Simulation summary

Formula  Symmetry  System  Functional  Remark  Result
B2 AgMg  #221  under biaxial strain of +2.4% in the (110) plane, other dimensions fixed  r²SCAN  doubtful  strain energy 10.16 meV atom⁻¹
ScInN2  P-4m2  -2% biaxial strain in the (001) plane  PBEsol  -  calculated energy gap 1.18 eV